We ran DFT (r2SCAN) on Sr2InGa3 (Fmmm) and found that its bare conduction-electron plasma energy E_p is 3.65 eV, its minimum Drude plasma frequency over polarization directions is 2.81 eV, its lowest plasmon frequency is 11.35 eV, its −Re(ε)/Im(ε) at a wavelength of 633 nm is 0.15, its solar-weighted absorptance of an optically thick sample is 53 % and its fraction of daylight transmitted by a 10-nm-thick film is 40 %. We ran DFT (r2SCAN) on Ba₂Ag₅Zn₃ (P4̄m2, no. 115) and found that its bare conduction-electron plasma energy E_p is 4.03 eV, its minimum Drude plasma frequency over polarization directions is 3.40 eV, its lowest plasmon frequency is 8.13 eV, its −Re(ε)/Im(ε) at a wavelength of 633 nm is 0.79, its solar-weighted absorptance of an optically thick sample is 30 % and its fraction of daylight transmitted by a 10-nm-thick film is 31 %. When Ag₂AuGa (Pnma, no. 62) is calculated with DFT (r2SCAN), the bare conduction-electron plasma energy E_p is 5.90 eV, the minimum Drude plasma frequency over polarization directions is 5.39 eV, the −Re(ε)/Im(ε) at a wavelength of 633 nm is 1.0, the solar-weighted absorptance of an optically thick sample is 23 %, the fraction of daylight transmitted by a 10-nm-thick film is 28 % and the width of the photon-energy range with hyperbolic dispersion is 0.00 eV. We ran DFT (r2SCAN) on La₂Pd₄InAs₃ (P4̄m2, no. 115) and found that its bare conduction-electron plasma energy E_p is 3.31 eV, its minimum Drude plasma frequency over polarization directions is 2.61 eV, its lowest plasmon frequency is 13.00 eV, its solar-weighted absorptance of an optically thick sample is 48 %, its fraction of daylight transmitted by a 10-nm-thick film is 30 % and its width of the photon-energy range with hyperbolic dispersion is 0.00 eV. When Y₃Cu₄Sn₄ (Immm, no. 71) is calculated with DFT (r2SCAN), the bare conduction-electron plasma energy E_p is 3.14 eV, the minimum Drude plasma frequency over polarization directions is 2.50 eV, the lowest plasmon frequency is 14.10 eV, the solar-weighted absorptance of an optically thick sample is 49 %, the fraction of daylight transmitted by a 10-nm-thick film is 23 % and the width of the photon-energy range with hyperbolic dispersion is 0.00 eV. When Sc₃Ga₂ (I4/mcm, no. 140) is calculated with DFT (r2SCAN), the bare conduction-electron plasma energy E_p is 1.28 eV, the minimum Drude plasma frequency over polarization directions is 0.90 eV, the lowest plasmon frequency is 14.11 eV, the −Re(ε)/Im(ε) at a wavelength of 633 nm is 0.15, the solar-weighted absorptance of an optically thick sample is 45 % and the fraction of daylight transmitted by a 10-nm-thick film is 29 %. When Ca3Pd7B2 (R-3m) is calculated with DFT (r2SCAN), the bare conduction-electron plasma energy E_p is 3.05 eV, the minimum Drude plasma frequency over polarization directions is 2.46 eV, the lowest plasmon frequency is 9.31 eV, the −Re(ε)/Im(ε) at a wavelength of 633 nm is 0.22, the solar-weighted absorptance of an optically thick sample is 40 % and the fraction of daylight transmitted by a 10-nm-thick film is 28 %. When VAlAsO (P4/nmm, no. 129) is calculated with DFT (r2SCAN), the bare conduction-electron plasma energy E_p is 2.94 eV, the minimum Drude plasma frequency over polarization directions is 1.50 eV, the lowest plasmon frequency is 7.19 eV, the solar-weighted absorptance of an optically thick sample is 57 %, the fraction of daylight transmitted by a 10-nm-thick film is 21 % and the width of the photon-energy range with hyperbolic dispersion is 0.21 eV. We ran DFT (r2SCAN) on Y₂NiIrAl (Imm2, no. 44) and found that its bare conduction-electron plasma energy E_p is 4.01 eV, its minimum Drude plasma frequency over polarization directions is 2.53 eV, its lowest plasmon frequency is 14.03 eV, its −Re(ε)/Im(ε) at a wavelength of 633 nm is 0.02, its solar-weighted absorptance of an optically thick sample is 42 % and its fraction of daylight transmitted by a 10-nm-thick film is 28 %. When Ni₃Cu (Pmmm, no. 47) is calculated with DFT (r2SCAN), the bare conduction-electron plasma energy E_p is 6.34 eV, the minimum Drude plasma frequency over polarization directions is 6.20 eV, the lowest plasmon frequency is 4.94 eV, the optical transparency window width ΔE above the plasmon is 0.00 eV, the −Re(ε)/Im(ε) at a wavelength of 633 nm is 0.79 and the solar-weighted absorptance of an optically thick sample is 27 %. We ran DFT (r2SCAN) on TiCu₃Au₄ (Pmma, no. 51) and found that its bare conduction-electron plasma energy E_p is 3.34 eV, its minimum Drude plasma frequency over polarization directions is 2.99 eV, its solar-weighted absorptance of an optically thick sample is 37 %, its fraction of daylight transmitted by a 10-nm-thick film is 18 %, its width of the photon-energy range with hyperbolic dispersion is 0.00 eV and its average imaginary part of the interband relative permittivity (800–2500 nm) is 47. When Pa₄OsRh₃ (Pmm2, no. 25) is calculated with DFT (r2SCAN), the bare conduction-electron plasma energy E_p is 4.28 eV, the minimum Drude plasma frequency over polarization directions is 3.14 eV, the lowest plasmon frequency is 14.33 eV, the solar-weighted absorptance of an optically thick sample is 42 %, the fraction of daylight transmitted by a 10-nm-thick film is 19 % and the width of the photon-energy range with hyperbolic dispersion is 0.00 eV. When Ca3Ga3Al2 (Cmcm) is calculated with DFT (r2SCAN), the bare conduction-electron plasma energy E_p is 2.80 eV, the minimum Drude plasma frequency over polarization directions is 1.95 eV, the lowest plasmon frequency is 12.85 eV, the −Re(ε)/Im(ε) at a wavelength of 633 nm is 0.02, the solar-weighted absorptance of an optically thick sample is 43 % and the fraction of daylight transmitted by a 10-nm-thick film is 20 %. We ran r2SCAN+rVV10 on CaY₄Bi₅ (Immm, no. 71) and found that its bare conduction-electron plasma energy E_p is 2.59 eV, its minimum Drude plasma frequency over polarization directions is 2.12 eV, its lowest plasmon frequency is 14.49 eV, its solar-weighted absorptance of an optically thick sample is 60 %, its fraction of daylight transmitted by a 10-nm-thick film is 45 % and its width of the photon-energy range with hyperbolic dispersion is 0.00 eV. We ran DFT (r2SCAN) on Y₆C₂AsSe₃ (C2/m, no. 12) and found that its bare conduction-electron plasma energy E_p is 2.99 eV, its minimum Drude plasma frequency over polarization directions is 2.56 eV, its lowest plasmon frequency is 1.04 eV, its optical transparency window width ΔE above the plasmon is 0.39 eV, its solar-weighted absorptance of an optically thick sample is 68 % and its fraction of daylight transmitted by a 10-nm-thick film is 50 %. When Cr4RuPd (F-43m) is calculated with DFT (r2SCAN), the bare conduction-electron plasma energy E_p is 3.44 eV, the lowest plasmon frequency is 10.83 eV, the solar-weighted absorptance of an optically thick sample is 32 %, the fraction of daylight transmitted by a 10-nm-thick film is 8 % and the average imaginary part of the interband relative permittivity (800–2500 nm) is 78. When Co₂NiCu (P4mm, no. 99) is calculated with DFT (r2SCAN), the bare conduction-electron plasma energy E_p is 6.71 eV, the minimum Drude plasma frequency over polarization directions is 6.56 eV, the lowest plasmon frequency is 11.48 eV, the −Re(ε)/Im(ε) at a wavelength of 633 nm is 0.77, the solar-weighted absorptance of an optically thick sample is 28 % and the fraction of daylight transmitted by a 10-nm-thick film is 25 %. We ran DFT (r2SCAN) on Sr₂Ag₃Sn₂ (C2/m, no. 12) and found that its bare conduction-electron plasma energy E_p is 3.70 eV, its minimum Drude plasma frequency over polarization directions is 2.39 eV, its lowest plasmon frequency is 11.04 eV, its −Re(ε)/Im(ε) at a wavelength of 633 nm is 0.23, its solar-weighted absorptance of an optically thick sample is 44 % and its fraction of daylight transmitted by a 10-nm-thick film is 29 %. We ran DFT (r2SCAN) on Pd8Pt2In (C2/m) and found that its bare conduction-electron plasma energy E_p is 4.09 eV, its minimum Drude plasma frequency over polarization directions is 3.82 eV, its lowest plasmon frequency is 22.21 eV, its −Re(ε)/Im(ε) at a wavelength of 633 nm is 0.84, its solar-weighted absorptance of an optically thick sample is 26 % and its fraction of daylight transmitted by a 10-nm-thick film is 23 %. We ran DFT (r2SCAN) on MgAg₄Au₄ (I4/mmm, no. 139) and found that its bare conduction-electron plasma energy E_p is 7.45 eV, its minimum Drude plasma frequency over polarization directions is 7.02 eV, its −Re(ε)/Im(ε) at a wavelength of 633 nm is 3.8, its solar-weighted absorptance of an optically thick sample is 17 %, its fraction of daylight transmitted by a 10-nm-thick film is 51 % and its width of the photon-energy range with hyperbolic dispersion is 0.00 eV. When ScRu₂Al₂ (P4/mbm, no. 127) is calculated with DFT (r2SCAN), the bare conduction-electron plasma energy E_p is 3.79 eV, the lowest plasmon frequency is 18.23 eV, the solar-weighted absorptance of an optically thick sample is 46 %, the fraction of daylight transmitted by a 10-nm-thick film is 28 %, the width of the photon-energy range with hyperbolic dispersion is 0.00 eV and the average imaginary part of the interband relative permittivity (800–2500 nm) is 32. When Sr₂Pd₂Ga (Immm, no. 71) is calculated with DFT (r2SCAN), the bare conduction-electron plasma energy E_p is 3.87 eV, the minimum Drude plasma frequency over polarization directions is 1.75 eV, the lowest plasmon frequency is 7.14 eV, the −Re(ε)/Im(ε) at a wavelength of 633 nm is 0.68, the solar-weighted absorptance of an optically thick sample is 39 % and the fraction of daylight transmitted by a 10-nm-thick film is 45 %. We ran DFT (r2SCAN) on La₂Rh₅InB₂ (P4/mbm, no. 127) and found that its bare conduction-electron plasma energy E_p is 4.15 eV, its minimum Drude plasma frequency over polarization directions is 3.66 eV, its lowest plasmon frequency is 12.72 eV, its solar-weighted absorptance of an optically thick sample is 50 %, its fraction of daylight transmitted by a 10-nm-thick film is 30 % and its width of the photon-energy range with hyperbolic dispersion is 0.00 eV. When Pd₈AuGa₂ (Immm, no. 71) is calculated with DFT (r2SCAN), the bare conduction-electron plasma energy E_p is 4.11 eV, the minimum Drude plasma frequency over polarization directions is 3.90 eV, the −Re(ε)/Im(ε) at a wavelength of 633 nm is 0.44, the solar-weighted absorptance of an optically thick sample is 35 %, the fraction of daylight transmitted by a 10-nm-thick film is 24 % and the width of the photon-energy range with hyperbolic dispersion is 0.00 eV. We ran DFT (r2SCAN) on Lu₄Ir₇Ge₆ (Im3̄m, no. 229) and found that its bare conduction-electron plasma energy E_p is 2.66 eV, its lowest plasmon frequency is 17.89 eV, its solar-weighted absorptance of an optically thick sample is 54 %, its fraction of daylight transmitted by a 10-nm-thick film is 21 % and its average imaginary part of the interband relative permittivity (800–2500 nm) is 11. When La₄Y₃ScS₈ (R3̄m, no. 166) is calculated with DFT (r2SCAN), the bare conduction-electron plasma energy E_p is 5.17 eV, the minimum Drude plasma frequency over polarization directions is 5.11 eV, the lowest plasmon frequency is 12.18 eV, the −Re(ε)/Im(ε) at a wavelength of 633 nm is 1.9, the solar-weighted absorptance of an optically thick sample is 32 % and the fraction of daylight transmitted by a 10-nm-thick film is 75 %. We ran DFT (r2SCAN) on La₂Sc₄Si₃O₂ (I4/mmm, no. 139) and found that its bare conduction-electron plasma energy E_p is 1.95 eV, its minimum Drude plasma frequency over polarization directions is 1.38 eV, its lowest plasmon frequency is 14.08 eV, its solar-weighted absorptance of an optically thick sample is 57 %, its fraction of daylight transmitted by a 10-nm-thick film is 33 % and its width of the photon-energy range with hyperbolic dispersion is 0.00 eV. We ran DFT (r2SCAN) on LaIrC (P4₂/mmc, no. 131) and found that its bare conduction-electron plasma energy E_p is 5.01 eV, its minimum Drude plasma frequency over polarization directions is 2.99 eV, its −Re(ε)/Im(ε) at a wavelength of 633 nm is 0.07, its solar-weighted absorptance of an optically thick sample is 47 %, its fraction of daylight transmitted by a 10-nm-thick film is 39 % and its average imaginary part of the interband relative permittivity (800–2500 nm) is 16. We ran DFT (r2SCAN) on LaNi₂Cu₉ (I4₁/amd, no. 141) and found that its bare conduction-electron plasma energy E_p is 3.42 eV, its minimum Drude plasma frequency over polarization directions is 3.29 eV, its lowest plasmon frequency is 10.27 eV, its −Re(ε)/Im(ε) at a wavelength of 633 nm is 0.43, its solar-weighted absorptance of an optically thick sample is 34 % and its fraction of daylight transmitted by a 10-nm-thick film is 24 %. We ran DFT (r2SCAN) on LaMg₂GaN (Cmcm, no. 63) and found that its bare conduction-electron plasma energy E_p is 3.93 eV, its minimum Drude plasma frequency over polarization directions is 0.90 eV, its lowest plasmon frequency is 13.03 eV, its solar-weighted absorptance of an optically thick sample is 48 %, its fraction of daylight transmitted by a 10-nm-thick film is 34 % and its width of the photon-energy range with hyperbolic dispersion is 0.58 eV. We ran r2SCAN+rVV10 on Sr3CaRh (C2221) and found that its bare conduction-electron plasma energy E_p is 2.66 eV, its minimum Drude plasma frequency over polarization directions is 2.59 eV, its lowest plasmon frequency is 5.51 eV, its −Re(ε)/Im(ε) at a wavelength of 633 nm is 0.70, its solar-weighted absorptance of an optically thick sample is 40 % and its fraction of daylight transmitted by a 10-nm-thick film is 50 %. We ran DFT (r2SCAN) on Hf₂CuGa₂ (C2/m, no. 12) and found that its bare conduction-electron plasma energy E_p is 3.53 eV, its minimum Drude plasma frequency over polarization directions is 3.15 eV, its lowest plasmon frequency is 16.38 eV, its −Re(ε)/Im(ε) at a wavelength of 633 nm is 0.05, its solar-weighted absorptance of an optically thick sample is 46 % and its fraction of daylight transmitted by a 10-nm-thick film is 31 %.